Calculated properties

With r2SCAN+D3(BJ), we obtain for YMg2SbO6 (space group No. 148) (on the lattice of Mg2BiSbO6) (remark: without LO-TO splitting) a highest Γ-point phonon frequency of 667 1/cm.

Calculations on SnFeSi (space group No. 139) with PET-OMat-S (machine-learned potential) yield a K0 of 104 GPa.